Calculated properties

N_O in low-density a-InGaZnO4 (4.75 g/cm³), on a threefold-coordinated O site with Ga (1.83, 1.85 Å) and Zn (1.90 Å) neighbors in the pristine host; HSE06 (relaxed in HSE06) (remark: a learned potential made the glass; not checked against measurements, and a related check on crystals missed; one site in one model); reaction energy of filling the O vacancy (negative if favourable) (from ½N2, charge 0 when empty and -1 when filled, Fermi level at the conduction band minimum): 0.61 eV; reaction energy of filling the O vacancy (negative if favourable) (from ½N2, charge +2 when empty and -1 when filled, Fermi level at the conduction band minimum): -0.18 eV
fluorine incorporated in place of oxygen in an amorphous oxide of In, Ga and Zn in the atomic ratio 2:1:2, oxygen position formerly bound to one gallium (1.90 Å) and two indium atoms (2.04, 2.11 Å); HISS (remark: a learned potential made the glass; not checked against measurements; one site in one model); reaction energy of filling the O vacancy (negative if favourable) (from ½F2, charge 0 when empty and +1 when filled, Fermi level at the conduction band minimum): -4.07 eV; reaction energy of filling the O vacancy (negative if favourable) (from ½F2, charge +2 when empty and +1 when filled, Fermi level at the conduction band minimum): -4.27 eV
N on O's site in amorphous In-Ga oxide (In:Ga = 1:5), at an O site originally bonded to Ga at 1.83 Å, Ga at 1.95 Å, Ga at 1.95 Å; HSE06 (remark: a learned potential made the glass; not checked against measurements, and a related check on crystals missed; one site in one model); reaction energy of filling the O vacancy (negative if favourable) (from ½N2, charge 0 when empty and -1 when filled, Fermi level at the conduction band minimum): -0.22 eV; reaction energy of filling the O vacancy (negative if favourable) (from ½N2, charge +2 when empty and -1 when filled, Fermi level at the conduction band minimum): -0.22 eV
N on O's site in amorphous Ga2O3, mean over sites; HISS (remark: a learned potential made the glass; not checked against measurements, and a related check on crystals missed); reaction energy of filling the O vacancy (negative if favourable) (from ½N2, charge 0 when empty and -1 when filled, Fermi level at the conduction band minimum): -1.39 eV; reaction energy of filling the O vacancy (negative if favourable) (from ½N2, charge +2 when empty and -1 when filled, Fermi level at the conduction band minimum): -3.77 eV
Cl on O's site in amorphous In-Ga-Zn oxide (In:Ga:Zn = 5:1:6), at an O site originally bonded to In at 2.14 Å, In at 2.20 Å, In at 2.21 Å; HSE06 (remark: a learned potential made the glass; not checked against measurements; one site in one model); reaction energy of filling the O vacancy (negative if favourable) (from ½Cl2, charge 0 when empty and +1 when filled, Fermi level at the conduction band minimum): -1.70 eV; reaction energy of filling the O vacancy (negative if favourable) (from ½Cl2, charge +2 when empty and +1 when filled, Fermi level at the conduction band minimum): -1.35 eV
fluorine incorporated in place of oxygen in an amorphous oxide of In, Ga and Zn in the atomic ratio 1:3:2, on a threefold-coordinated O site with Ga (1.82, 1.83 Å) and Zn (1.99 Å) neighbors in the pristine host; HSE06 (relaxed in HSE06) (remark: a learned potential made the glass; not checked against measurements; one site in one model); reaction energy of filling the O vacancy (negative if favourable) (from ½F2, charge 0 when empty and +1 when filled, Fermi level at the conduction band minimum): -3.52 eV; reaction energy of filling the O vacancy (negative if favourable) (from ½F2, charge +2 when empty and +1 when filled, Fermi level at the conduction band minimum): -5.45 eV
Cl on O's site in amorphous In-Ga-Zn oxide (In:Ga:Zn = 1:2:1), at an O site originally bonded to Ga at 1.85 Å, Zn at 1.94 Å, In at 2.27 Å; HSE06 (relaxed in HSE06) (remark: a learned potential made the glass; not checked against measurements; one site in one model); reaction energy of filling the O vacancy (negative if favourable) (from ½Cl2, charge 0 when empty and +1 when filled, Fermi level at the conduction band minimum): -2.11 eV; reaction energy of filling the O vacancy (negative if favourable) (from ½Cl2, charge +2 when empty and +1 when filled, Fermi level at the conduction band minimum): -3.35 eV
amorphous indium zinc oxide (5:1 In:Zn) with one O replaced by F, at an O site with original In–O bond lengths of 2.08, 2.13, 2.17 and 2.27 Å; DD-PBE0 (remark: a learned potential made the glass; not checked against measurements; one site in one model; includes a lasting rearrangement of the glass); reaction energy of filling the O vacancy (negative if favourable) (from ½F2, charge 0 when empty and +1 when filled, Fermi level at the conduction band minimum): -4.63 eV; reaction energy of filling the O vacancy (negative if favourable) (from ½F2, charge +2 when empty and +1 when filled, Fermi level at the conduction band minimum): -4.36 eV